{"formula": "alpha-Al2O3", "case": "Ge-vacancy pair (GeAl–VAl), charge -1, spin 1/2, about C1 symmetry, nucleus: Al with 6 O at 1.84 to 1.99 Å, 1.99 Å from the atom with the most spin", "xc": "DD-PBE0 on HSE06 geometries", "²⁷Al quadrupolar coupling constant [MHz]": 4.91, "atomic spin population (Voronoi partitioning) [electrons]": -0.006}
{"formula": "2H-AlN", "case": "C substituting for N (CN), charge +2, spin 1/2, about Cs symmetry, nucleus: Al with 3 N at 1.81 Å and 1 C at 2.00 Å, 2.0 Å from the atom with the most spin", "xc": "HSE06", "remark": "this charge is never the stable one; the ground state is unsure", "²⁷Al quadrupolar coupling constant [MHz]": 18.7, "asymmetry parameter of the electric-field-gradient (EFG) tensor": 0.52, "atomic spin population (Voronoi partitioning) [electrons]": -0.002, "integrated s spin density inside the atomic PAW sphere [electrons]": -0.001, "PAW-sphere p spin population of the atom [electrons]": -0.004}